Simulation summary

Calculations on self-diffusion of Cu along the fcc Cu Σ9[1-10](114) STGB with DFT-PBEsol (remark: the same calculation in r2SCAN missed its lab check) yield a Cu vacancy formation energy of 0.97 eV and a formation energy E_f of the Cu self-interstitial defect of 1.82 eV.